First-principles data

crystal & case & functional & remark & result \\
\hline
Cl substituting for Co at the Σ9 (221)[1-10] symmetric tilt grain boundary in fluorite CoSi2 & 2.36 solute atoms per nm² & r²SCAN & the solute changed the boundary's structure & shortest Cl-Si distance 2.33 Å; Bader charge of the Cl solute -0.83 e; expansion normal to the boundary, relative to the clean one 0.29 Å \\
(110)-twinned MnP-type NiSi with Ni replaced by Cl at the twin boundary & 2.94 solutes per nm² of boundary & r²SCAN & the solute changed the boundary's structure & shortest Cl-Si distance 2.14 Å; shortest Cl-Ni distance 2.22 Å; Bader charge of the Cl solute -0.82 e; expansion normal to the boundary, relative to the clean one 0.56 Å \\
substitutional Cl on the Si site at the (112)[1$\bar{1}$0] symmetric tilt grain boundary of C11b MoSi$_2$ & 2.44 solutes per nm² of boundary & r²SCAN & - & shortest Cl-Si distance 2.19 Å; shortest Cl-Mo distance 2.45 Å; Bader charge of the Cl solute -0.88 e; expansion normal to the boundary, relative to the clean one 0.04 Å \\